DyAu2Al2 (P4/nmm, tetragonal)
functional: r2SCAN
DOS at the Fermi level: 0.40 per eV per atom

MgPdAs (P4/nmm, tetragonal)
functional: r2SCAN
DOS at the Fermi level: 0.46 per eV per atom

Ti2RuAl3 (P63/mmc)
functional: r2SCAN
DOS at the Fermi level: 0.62 per eV per atom

La8IrPt2C (P2/m, monoclinic)
functional: r2SCAN
DOS at the Fermi level: 0.96 per eV per atom

Mn3Ir4Al (Pmmm, orthorhombic)
functional: r2SCAN
DOS at the Fermi level: 0.46 per eV per atom

BaHfSe3 (C222_1, orthorhombic)
functional: r2SCAN+rVV10
DOS at the Fermi level: 0.015 per eV per atom

TlCu2Te2 (I4/mmm, tetragonal)
functional: r2SCAN
DOS at the Fermi level: 0.33 per eV per atom

Na2PuZr2Se6 (C2/m, monoclinic)
functional: r2SCAN+rVV10
DOS at the Fermi level: 0.36 per eV per atom

TaNi5Cu2 (I4/mmm, tetragonal)
functional: r2SCAN
DOS at the Fermi level: 0.49 per eV per atom

La2CuGe2 (C2/m)
functional: r2SCAN
DOS at the Fermi level: 0.23 per eV per atom

Ca2Zn4InGa3 (P-4m2, tetragonal)
functional: r2SCAN
DOS at the Fermi level: 0.33 per eV per atom

SrFe4Am3O12 (Pm, monoclinic)
functional: r2SCAN+U
DOS at the Fermi level: 0.42 per eV per atom

CaMgGa3 (Cmcm)
functional: r2SCAN
DOS at the Fermi level: 0.38 per eV per atom

Ni5Pt2Zn2 (P-1, triclinic)
functional: r2SCAN
DOS at the Fermi level: 0.76 per eV per atom

Sc3Zr2Sb3 (P63/mcm)
functional: r2SCAN
DOS at the Fermi level: 0.52 per eV per atom

Co2AlB2 (P4/mbm, tetragonal)
functional: r2SCAN
DOS at the Fermi level: 0.33 per eV per atom

Ti3PtGa2 (P4/mmm, tetragonal)
functional: r2SCAN
DOS at the Fermi level: 0.46 per eV per atom

SrAg2InAl (Imm2, orthorhombic)
functional: r2SCAN
DOS at the Fermi level: 0.38 per eV per atom

La2Si3 (P-1, triclinic)
functional: r2SCAN
DOS at the Fermi level: 0.46 per eV per atom

V3NiP2 (Pm)
functional: r2SCAN
DOS at the Fermi level: 0.64 per eV per atom

Li4Ir2GaSi (P-4m2, tetragonal)
functional: r2SCAN
DOS at the Fermi level: 0.28 per eV per atom

Ce2NiB10 (Pbam, orthorhombic)
functional: r2SCAN
DOS at the Fermi level: 0.46 per eV per atom

TiVAl6 (P4/mmm, tetragonal)
functional: r2SCAN
DOS at the Fermi level: 0.32 per eV per atom

Ga4As3N (P-43m, cubic)
functional: r2SCAN
DOS at the Fermi level: 0.048 per eV per atom

In12Ga6Bi (P-1, triclinic)
functional: r2SCAN
DOS at the Fermi level: 0.40 per eV per atom

Ti2FeB2 (Cmmm, orthorhombic)
functional: r2SCAN
DOS at the Fermi level: 0.43 per eV per atom

Ti5VIr6 (Immm, orthorhombic)
functional: r2SCAN
DOS at the Fermi level: 0.42 per eV per atom

Y2AuZn3Al4 (P-4m2, tetragonal)
functional: r2SCAN
DOS at the Fermi level: 0.31 per eV per atom

Ba3Sr2Au3 (Cm, monoclinic)
functional: r2SCAN
DOS at the Fermi level: 0.76 per eV per atom

ScMg3Pt4 (Pmma, orthorhombic)
functional: r2SCAN
DOS at the Fermi level: 0.31 per eV per atom

Ba4LaPd3O12 (C2/m, monoclinic)
functional: r2SCAN
DOS at the Fermi level: 0.43 per eV per atom

BaSr2Ag3 (P4/mmm)
functional: r2SCAN
DOS at the Fermi level: 0.79 per eV per atom